r²SCAN run on scandia (0001) surface in R3̄c, outermost layer Sc, subsurface 3 O, from the bulk band edges finished: EA = 0.1 eV
r²SCAN run on Ba3CaSn2 in Ibam, neutral Ba vacancy, site 4a at 0 0 0.25, Ba-rich finished: unrelaxed E_form = 2.22 eV, change in total magnetization = 0.0 Bohr magnetons
HSE run on Sc2OCl2 in C2/m finished: calculated E_g (1L) = 0.68 eV
HSE run on WO₈P₂ in C2/m, Cl_O center, crystallographic site 4i, (x, y, z) = (0.01, 0, 0.76) (remark: further charges may be stable) finished: (1+/0) level relative to the valence band maximum = 2.70 eV, (1+/0) level's depth below the conduction band minimum = 0.89 eV
r²SCAN with HSE06 band edges run on LiGeBO₄ in I4̄, Pm_Li center (remark: further charges may be stable) finished: E_ZPL (hole capture, initial charge 0) = 3.98 eV, d_FC (hole capture, initial charge state 0) = 1.54 eV, average vibrational quantum for hole capture by a center of charge 0 = 65 meV, S (Huang–Rhys, lower bound) for h⁺ capture at q = 0 = 23.7, ΔE_b (classical, nonradiative hole capture, q = 0) = 0.97 eV, free-to-bound emission peak (radiative hole capture, initial q = 0) = 2.45 eV
r²SCAN+rVV10 with HSE06 band edges run on Ba2CaAl2P4 in C2/m, K on Ba's site, in the growth that favours it most finished: formation energy (charge +1, Fermi level at VBM) = 0.96 eV, formation energy (charge 0, Fermi level at VBM) = 0.65 eV, formation energy (charge -1, Fermi level at VBM) = 0.69 eV
r²SCAN with HSE06 band edges run on Ga₂GeO₅ in Cmcm, V_Ge center finished: E_ZPL (hole capture, initial charge -2) = 2.78 eV, d_FC (hole capture, initial charge state -2) = 1.53 eV, average vibrational quantum for hole capture by a center of charge -2 = 42 meV, S (Huang–Rhys, lower bound) for h⁺ capture at q = -2 = 35.9, ΔE_b (classical, nonradiative hole capture, q = -2) = 0.26 eV, free-to-bound emission peak (radiative hole capture, initial q = -2) = 1.25 eV
r²SCAN+rVV10 with HSE06 band edges run on SrIn2P2 in P63/mmc, Si on P's site finished: (0/1-) level relative to the valence band maximum = 0.01 eV, (0/1-) level's depth below the conduction band minimum = 1.01 eV
r²SCAN with HSE06 band edges run on Y₂BaSi₂O₇F₂ in P1̄, V_O center, 2i site at (0.29, 0.55, 0.64), under the growth conditions most favorable for the defect (remark: further charges may be stable) finished: formation energy (charge +2, Fermi level at VBM) = -5.56 eV, formation energy (charge +1, Fermi level at VBM) = -1.75 eV, formation energy (charge 0, Fermi level at VBM) = 1.45 eV, formation energy (charge -1, Fermi level at VBM) = 7.58 eV
r²SCAN run on magnesium fluoride (110) surface in Pbcn, outermost layer F, subsurface Mg, from the bulk band edges finished: EA = 0.9 eV
r²SCAN run on TlPdLa (101̄0) surface in P6̄2m, outermost layer TlPdLa, subsurface Tl finished: work function Φ = 3.4 eV
r²SCAN run on TiRh4Zn2Al in P4/mmm finished: E_f = -0.9 eV per atom